First-principles data

- restructured pre-fluorinated m-ZrO₂(-111) carrying F, after O-to-F exchange of 3.0 O nm⁻² at 2 F per O removed, cell area 1.33 nm²: r2SCAN+rVV10 (remark: a rebuilt layer, which a real surface needn't reach; from a provisional projection) mean F-Zr ICOHP (added F bonded to 3 Zr, with at least one of those over 0.6 Å above it) -2.36 eV, mean F-Zr bond order ICOBI (added F bonded to 3 Zr, with at least one of those over 0.6 Å above it) 0.25